transition-state theory on rev-vdW-DF2//r2SCAN+rVV10 gives HfCl4 adsorbed on a full inhibitor layer of phenylphosphonic acid (bound by PhPO3H2 + OH* → PC6H6O3* + H2O; 3.4 per nm²), less one molecule per cell, on OH-terminated amorphous SiO2 (4.1 OH nm⁻²) (1.45 nm² surface unit cell, gas-phase pressure of 10 Pa) (remark: not checked against measurements; one patch of a glass that a learned potential made; the slab has a lower form; with estimated vibrations) a log10 of the equilibrium site occupancy (fraction of sites) by the intact molecule at 250 °C, neglecting reactions of 0.0.
transition-state theory on r2SCAN+rVV10 predicts that the reaction O-[C5H13O2Si]* + MoO2Cl2 → O-MoO2Cl* + [C5H13O2Si]Cl at a full inhibitor layer of trimethoxy(propyl)silane (bound by Si(nPr)(OMe)3 + H* → SiC5H13O2* + CH4O; 2.0 per nm²) on amorphous WO3 with 4.1 OH/nm² (model of the native oxide on W) (1.46 nm² surface unit cell, gas-phase pressure of 10 Pa) (remark: not checked against measurements; an unconfirmed saddle; one patch of a glass that a learned potential made; the separated products may be too high; with estimated vibrations) has a log10 of the net rate per site in s⁻¹ at 250 °C, ignoring competing reactions of -10.6, a log10 of the net rate per site in s⁻¹ at 400 °C, ignoring competing reactions of -8.4 and a log10 of the net rate per site in s⁻¹ at 550 °C, ignoring competing reactions of -7.0.
optB88-vdW//r2SCAN+rVV10 gives the reaction CCTBA → Co2(CO)5(C6H10)* + CO* (CCTBA = dicobalt hexacarbonyl tert-butylacetylene) at a full inhibitor layer of butanethiol (bound by BuSH → C4H9S* + ½ H2; 5.7 per nm²) on bare Ru(0001) surface (supercell area of 1.57 nm²) (remark: not checked against measurements; a surface atom is drawn up, over an unknown barrier; from a constrained structure, not a true saddle; the inhibitors move aside, over an unknown barrier) a transition-state level, with the zero of energy at the separated reactants of 4.67 eV, an energy barrier with respect to the adsorbed state of 5.59 eV and an inhibitor-induced shift in transition-state energy (inhibited minus uninhibited surface, each at its best site) of 10.16 eV.
optB88-vdW//r2SCAN+rVV10 gives the reaction CH3S* + H2O → MeSH + OH* at a full inhibitor layer of methanethiol (bound by MeSH → CH3S* + ½ H2; 8.1 per nm²) on bare W(110) surface (supercell area of 1.48 nm²) (remark: r2SCAN+rVV10 missed its lab check on layers' densities and losses; other bonds change too; the gaseous product is hardly bound there) a ΔE, separated reactants → adsorbed products of 1.12 eV.
r2SCAN+rVV10 predicts that the reaction [C2H5O]* + Hf(NMe2)4 → NMe2* + [C2H5O]Hf(NMe2)3 (Hf(NMe2)4 = tetrakis(dimethylamido)hafnium) at a full inhibitor layer of ethanol (bound by EtOH → C2H5O* + ½ H2; 7.8 per nm²), less one molecule per cell, on clean c-TaN(100), distorted (supercell area of 1.54 nm²) (remark: not checked against measurements; a structure isn't fully relaxed; from a constrained structure, not a true saddle; the ideal slab's distortion is peculiar to this cell) has a transition-state level, with the zero of energy at the separated reactants of 4.10 eV.
HSE06-D3(BJ)//r2SCAN+rVV10 predicts that the reaction O-H* + Ru(EtCp)(dmpd) → O-Ru(EtCp)* + Hdmpd (Ru(EtCp)(dmpd) = (2,4-dimethylpentadienyl)(ethylcyclopentadienyl)ruthenium) on a-MoO3 with 4.1 OH/nm² (Mo native oxide model) (supercell area of 1.46 nm²) (remark: r2SCAN+rVV10 missed its lab check on barriers; from a constrained structure, not a true saddle; one patch of a glass that a learned potential made) has a transition-state level, with the zero of energy at the separated reactants of -0.06 eV.
transition-state theory on optB88-vdW//r2SCAN+rVV10 gives the reaction [C4H9S]* + SiH3(NSi2H6) → NSi2H6* + [C4H9S]SiH3 at a full inhibitor layer of butanethiol (bound by BuSH → C4H9S* + ½ H2; 5.6 per nm²), less one molecule per cell, on TiN(100) (clean surface) (1.78 nm² surface unit cell, gas-phase pressure of 10 Pa) (remark: not checked against measurements; a higher saddle may lie on the way; an unconfirmed saddle; its electronic state is in doubt; other bonds change too; the reference layer relaxed to a lower form; with estimated vibrations) a log10 of the net rate per site in s⁻¹ at 150 °C, ignoring competing reactions of -22.8, a log10 of the net rate per site in s⁻¹ at 250 °C, ignoring competing reactions of -19.1 and a log10 of the net rate per site in s⁻¹ at 350 °C, ignoring competing reactions of -16.6.
transition-state theory on HSE06-D3(BJ)//r2SCAN+rVV10 gives the reaction Hf(NEtMe)4 → Hf(NEtMe)3* + NEtMe* (Hf(NEtMe)4 = tetrakis(ethylmethylamido)hafnium) on amorphous InGaZnO4 with 6.9 OH per nm² (2.33 nm² cell, gas at 10 Pa) (remark: r2SCAN+rVV10 missed its lab check on sticking probabilities; a higher saddle may lie on the way; a lower path may exist; includes a rearrangement of the surface; one patch of a glass that a learned potential made; the adsorbed molecule has a nearly broken bond; the product can fall back, so it assumes a further step that takes 1 s; the slab has a lower form; with estimated vibrations) a log10 of the net rate per site in s⁻¹ at 150 °C, ignoring competing reactions of -9.1, a log10 of the net rate per site in s⁻¹ at 250 °C, ignoring competing reactions of -7.4, a log10 of the net rate per site in s⁻¹ at 350 °C, ignoring competing reactions of -6.3 and a log10 of the net rate per site in s⁻¹ at 450 °C, ignoring competing reactions of -6.9.
transition-state theory on optB88-vdW//r2SCAN+rVV10 gives the reaction MoCl5 → MoCl4* + Cl* on (-111) facet of monoclinic HfO2 bearing 2.3 terminal and 2.3 bridging hydroxyl (OH) groups per square nanometer (1.31 nm² surface unit cell, gas-phase pressure of 10 Pa) (remark: r2SCAN+rVV10 missed its lab check on sticking probabilities; a higher saddle may lie on the way; an unconfirmed saddle; from a constrained structure, not a true saddle; includes a rearrangement of the surface; other bonds change too; the product can fall back, so it assumes a further step that takes 1 s; the saddle covers only part of the step; the saddle may be that of another motion) a log10 of the net rate per site in s⁻¹ at 150 °C, ignoring competing reactions of 3.8, a log10 of the net rate per site in s⁻¹ at 250 °C, ignoring competing reactions of 3.1, a log10 of the net rate per site in s⁻¹ at 350 °C, ignoring competing reactions of 2.5 and a log10 of the net rate per site in s⁻¹ at 450 °C, ignoring competing reactions of 2.1.
transition-state theory on optB88-vdW//r2SCAN+rVV10 gives tricarbonyl(trimethylenemethane)ruthenium adsorbed on a full inhibitor layer of butanal (bound by butanal → C4H7O* + ½ H2; 5.4 per nm²) on bare Pt(111) surface (supercell area of 1.67 nm²) (remark: not checked against measurements; the reference layer relaxed to a lower form; with estimated vibrations) a decadic logarithm of the molecular desorption rate constant in s⁻¹ at 150 °C of 12.6.
rev-vdW-DF2//r2SCAN+rVV10 predicts that the reaction Ru(tmm)(CO)3 → C7H5O3Ru* + H* (by C-H scission, on the surface's metal atoms; Ru(tmm)(CO)3 = tricarbonyl(trimethylenemethane)ruthenium) on Cl(0.5 ML, fourfold hollow)/Cu(100) in a c(2×2) structure (supercell area of 1.01 nm²) (remark: not checked against measurements) has a ΔE, separated reactants → adsorbed products of 1.99 eV.
optB88-vdW//r2SCAN+rVV10 predicts that tetrakis(dimethylamido)hafnium adsorbed on a full inhibitor layer of (dimethylamino)trimethylsilane (bound by SiMe3(NMe2) → SiC3H9* + C2H6N*; 1.1 per nm²), less one molecule per cell, on Mo(110), with half a layer of O in threefold hollows (2×1) (1.82 nm² cell) (remark: not checked against measurements) has a ΔE_ads for the molecularly adsorbed state (negative = stable) of -2.97 eV.
rev-vdW-DF2//r2SCAN+rVV10 predicts that the reaction [C4H9S]* + HfCl4 → Cl* + [C4H9S]HfCl3 at a full inhibitor layer of butanethiol (bound by BuSH + NH2* → C4H9S* + NH3; 3.4 per nm²) on NH2- and H-passivated Si(100)-(2×1) with one of each on every dimer and the NH2 groups lined up on a single side of the row (supercell area of 1.18 nm²) (remark: not checked against measurements; an unconfirmed saddle) has a transition-state level, with the zero of energy at the separated reactants of 0.54 eV and an energy barrier with respect to the adsorbed state of 1.30 eV.
transition-state theory on optB88-vdW//r2SCAN+rVV10 predicts that the reaction Hf(NMe2)4 → C8H23HfN4* + H* (by C-H scission; Hf(NMe2)4 = tetrakis(dimethylamido)hafnium) at a full inhibitor layer of butanethiol (bound by BuSH → C4H9S* + H*; 3.6 per nm²), less one molecule per cell, on clean (111) face of CoSi2 exposing a Si-Co-Si triple layer (1.10 nm² surface unit cell, gas-phase pressure of 10 Pa) (remark: not checked against measurements; assumes that the H is carried off; other bonds change too; with estimated vibrations) has a log10 of the net rate per site in s⁻¹ at 150 °C, ignoring competing reactions of -11.8, a log10 of the net rate per site in s⁻¹ at 250 °C, ignoring competing reactions of -10.9 and a log10 of the net rate per site in s⁻¹ at 350 °C, ignoring competing reactions of -10.5.